Simulation summary

amorphous SiO2 with 4.1 OH groups/nm², Zr atom (in C4H12N2Zr; bonded to 2 N, and to 2 O of the surface) of the adsorbed product of the step O-H* + O-Zr(NMe2)3* → (O)2Zr(NMe2)2* + HNMe2 (earlier: Zr(NMe2)4 binds at O-H and loses NMe2 as HNMe2), surface concentration Γ = 0.69 nm⁻²
functional: PBEsol ΔSCF on r2SCAN+rVV10 geometries
remark: its lab check passed, but had no case like this; one small patch, and a learned potential made the glass; the surface is metastable, as it has a lower form; its calibration, in a metal, may not carry over; the product may have lower forms; less sure for a transition metal in a compound
core-level Zr 3d5/2 binding energy (from the vacuum level of the adsorbate-free surface, calibrated to one measured line): 186.45 eV